Computed values

We ran PBEsol ΔSCF on r2SCAN+rVV10 geometries on a surface Mo atom (bonded to O and 10 Mo, and to Cl of the adsorbate; 1.1 Å below the adsorbate-free surface's top heavy atom; one of 2 alike) beside intact adsorbed TaCl5 on half-monolayer (2×1) phase of O in triply coordinated sites on Mo(110) (0.89 nm⁻² coverage) (remark: its lab check passed, but had no case like this; at best metastable, as a reacted form is lower) and found that its Mo 3d5/2 XPS peak position on a Fermi-referenced binding-energy scale calibrated with one measured line is 228.09 eV and its Mo 3d5/2 relative binding energy (substrate line set to zero) is 0.19 eV.